Computed values

1. LuScCl₄Br₂ (space group C2, no. 5): DFT-LDA energy of mixing from ScCl2Br and LuCl2Br in the C2/m structure 1.618 meV/atom